DFT results

| formula | symmetry | case | method | remark | surface energy [J/m²] | experiment |
|---|---|---|---|---|---|---|
| low cristobalite (silica) | - | (001)-oriented surface, 5.3 Å thick film | MACE-MPA-0 (machine-learned potential) | - | 1.9 | SiO2 (amorphous): mean surface energy 0.26 J/m² (296 K, total surface energy, anhydrous, heat of solution) |
| YInAl₂N₄ (112̄0) surface | R3m | 4.7 Å thick film | PBE | doubtful: it includes the strain energy of another functional's geometry | 1.1 | - |
| In₂PAs (112̄0) surface | P3m1 | 4.3 Å thick film | WC | doubtful: it includes the strain energy of another functional's geometry | 0.5 | - |
| GeSi₂C₂Sn (010) surface | Cm | 5.2 Å thick film | PBE | - | 1.3 | - |
| Ni₂GaBi (100) surface | Pmn2₁ | 4.0 Å thick film | PBE | - | 1.0 | - |
| ReSTe (001) surface | F4̄3m | 10.0 Å thick film | r2SCAN | doubtful: it includes the strain energy of another functional's geometry | 0.6 | - |
| GeAlAsSe | P4/mmm | (110) surface, 16.4 Å film | PET-OMat-S (machine-learned potential) | - | 0.2 | - |
| WRh₃ (0001) surface | P6₃/mmc | 6.5 Å thick film | PBEsol | - | 2.8 | - |
| bcc molybdenum (110) surface | - | 8.9 Å thick film | revPBE | doubtful: it includes the strain energy of another functional's geometry | 2.7 | Mo (Im-3m): mean surface energy 2.6 J/m² |
| PdZnAl₄ (100) surface | I422 | 6.2 Å thick film | PET-OMAD-S (machine-learned potential) | - | 1.2 | - |
| TaWO₄ (100) surface | Cmmm | 7.0 Å thick film | PBEsol | - | 1.5 | - |
| marcasite iron ditelluride (001) surface | Pnnm | 7.7 Å thick film | SevenNet-0 (machine-learned potential) | - | 0.9 | - |